Simulation summary

Zr<sub>2</sub>AsPTeSe in No. 8 / rev-vdW-DF2 / energy of mixing from Zr2As2TeSe and Zr2P2TeSe in the Imm2 structure -0.433 meV/atom